Q: What does DFT (r2SCAN) give for SnRh3H [Pm-3m]?
A: The volume is 12 Å³ per atom.

Q: What does DFT (r2SCAN) give for Sn4ZnMo [I4/mcm]?
A: The volume is 22 Å³ per atom.

Task: estimate the DFT (r2SCAN) result for Al3Pt4La2 [Cmce].
Answer: volume 19 Å³ per atom

Task: estimate the DFT (r2SCAN) result for Pt7Ni4Ti [P-1].
Answer: volume 14 Å³ per atom

Q: What does r²SCAN+U give for FeSrF6 [P-1]?
A: The volume is 13 Å³ per atom.

Task: estimate the DFT (r2SCAN) result for BiCd(BF4)F6 [P21/c].
Answer: volume 14 Å³ per atom

Task: estimate the DFT (r2SCAN) result for Sn2AlCa2 [C2/m].
Answer: volume 27 Å³ per atom

Q: What does r²SCAN+U give for Ti5Sr3O12 [C2/c]?
A: The volume is 13 Å³ per atom.

Q: What does DFT (r2SCAN) give for CuMg4 [I4/m]?
A: The volume is 19 Å³ per atom.

Q: What does r²SCAN+U give for Ba2Cu2Te4O11Br2 [P-1]?
A: The volume is 18 Å³ per atom.

Task: estimate the r²SCAN+U+rVV10 result for Rb3K3FeBr8 [C2/m].
Answer: volume 38 Å³ per atom

Task: estimate the DFT (r2SCAN) result for Ru2CoCr [P4/mmm].
Answer: volume 13 Å³ per atom